{"formula": "ZrSiTe4", "sg": "#36", "case": "temperature: 300, mass of: Si, mass: 118.7", "xc": "Boltzmann equation in r2SCAN+rVV10, with Si's mass set to 118.7", "r2SCAN Boltzmann-transport lattice thermal conductivity κ_lat at 300 K, averaged over x, y and z, with the mass of one element artificially changed [W/mK]": 4.12, "largest principal value of the r2SCAN BTE lattice thermal conductivity tensor at 300 K with the mass of one element artificially altered [W/mK]": 8.09, "smallest principal component of the lattice thermal conductivity tensor at 300 K from the Boltzmann transport equation with r²SCAN and a modified mass for one element [W/mK]": 1.05, "lattice thermal conductivity anisotropy κ_max/κ_min at 300 K with one element's mass changed (BTE, r2SCAN)": 7.72, "r2SCAN BTE isotope-pure κ_ph at T = 300 K, averaged over directions, with one element assigned a different mass [W/mK]": 4.19, "r²SCAN BTE mode-averaged phonon linewidth normalized by frequency at 300 K with mass substitution on one element [%]": 1.30}
{"formula": "PrPd3Sb2", "sg": "#12", "xc": "r2SCAN", "density [g/cc]": 9.28, "energy relative to the most stable decomposition products [meV atom⁻¹]": -2, "Fermi-level density of states [per eV per atom]": 0.38}